Calculated properties

A surface N atom (bonded to 3 H and Ga; donating 2 H bonds to N, donating an H bond to O; 0.1 Å below the adsorbate-free surface's top heavy atom) beside reacted HCOOH (split into CHO2 (with no bond to the surface) and H (on N)) on GaN(0001) with NH2 (θ = 3/4) and NH3 (θ = 1/4) coadsorbed on separate top-layer Ga atoms (coverage = 0.95/nm2) was studied in r2SCAN ΔSCF on r2SCAN+rVV10 geometries (remark: its lab check passed, but had no case like this; the slab has an unscreened polarization field; the slab's own field lowers the top's lines by roughly 0.2 eV against the substrate's; other products may be lower), where its core-level N 1s binding energy (from the vacuum level of the adsorbate-free surface, calibrated to one measured line) equals 403.21 eV, its core-level N 1s binding-energy shift (relative to the substrate's own line) equals 2.27 eV and its initial-state part of the N 1s shift (relative to the substrate's own line) equals 0.76 eV.